Computed values

## AgCu2VSe4 [P-42m]
r2SCAN results
computed band-gap energy: 0.86 eV

## FeOF (iron(III) oxyfluoride) [P4_2/m]
HSE06 results
computed band-gap energy: 3.79 eV

## NiPd3 [P4/mmm]
r2SCAN results
computed band-gap energy: 0.00 eV

## Ge1 O6 Pb1 Sb1 [P-31c]
HSE06 results
computed band-gap energy: 0.00 eV